First-principles data

Within r²SCAN, an O vacancy with added 2 H near the interface of HfO2/SiO2 on Si(001) (model 2) (0.0 Å below the upper SiO$_2$/Si(001) interface (interface 1), in the Si) (remark: one site in one model; a metastable level in HSE06; the same calculation in HSE06 missed its lab check) is found to have a +2/+1 trap level above the silicon valence band edge of 0.21 eV.
Within HISS, interstitial iron near the Si(001)/SiO$_2$ interface (model 2) (Δz = 1.5 Å into Si from interface 1, 4 O bonded in the +2 state, 6 Si in the -2 state) (remark: one site in one model; includes a wider rearrangement of the stack; the defect moves or rebonds away from this site; a charge may be bound only by the small cell; its depth differs with its charge) is found to have a +2/+1 trap level above the silicon valence band edge of 0.30 eV.